DFT results

Q: What does r2SCAN+rVV10 give for TDMASn adsorption on bare Ti(0001) (coverage 0.84 per nm², reacted: split into SnC2H6N (on Ti), C2H5N (on Ti), 3 × H (on Ti), C2H6N (on Ti) and C2H4N (on Ti), 3 Sn-N and 3 C-H bonds opened) (remark: may include a change of the slab's magnetic state; the slab's magnetism is unchecked; the slab's magnetism is probably much exaggerated; some Bader basins are ill defined)?
A: The net Bader charge on the adsorbate's original atoms is -6.45 e.

Q: What does r2SCAN+rVV10 give for antipolar orthorhombic (Pbca) Hf0.5Zr0.5O2 with Y on 12.5% of the cation sites and W on 6.25% of the cation sites (stress-free, one quasi-random Hf13Zr13Y4W2O64 cell) (remark: not checked against measurements)?
A: The shortest edge of the pseudocubic cell is 5.043 Å, the middle edge of the pseudocubic cell is 5.093 Å and the longest edge of the pseudocubic cell is 5.259 Å.

Q: What does hybrid DFT (HSE06) give for the Nb$_{\mathrm{Zr}}$-C$_{\mathrm{O}}$ associate in monoclinic zirconium(IV) oxide (space group P2$_1$/c) (charge 0, spin 1/2, on the O site with 4 Zr at a mean 2.21 Å, about C1 symmetry, nucleus: Nb with 6 O at 1.94 to 2.33 Å and 1 C at 2.01 Å, part of the defect, 2.01 Å from the atom with the most spin) (remark: transition-metal guests' couplings missed their lab check; this charge is never the stable one)?
A: The principal ⁹³Nb hyperfine value (smallest in size) is -25.1 MHz, the principal ⁹³Nb hyperfine value (middle in size) is -38.1 MHz, the principal ⁹³Nb hyperfine value (largest in size) is -43.1 MHz and the core-polarization part of the isotropic ⁹³Nb hyperfine coupling is 1.23 MHz.

Q: What does LAK + Landauer transport give for Ta substituting for Al at the Σ5 (310)[001] symmetric tilt grain boundary in L12 Al$_3$Sc (segregant areal density 0.95 nm^-2) (remark: the same calculation in r2SCAN missed its lab check on pure metals' clean boundaries; may not be converged)?
A: The specific resistance added to the clean boundary's is 0.12 fΩ m², the specific resistance is 1.93 fΩ m², the mean electron reflection probability is 52.7 % and the Landauer conductance per area is 0.2733 ×10¹⁵ S/m².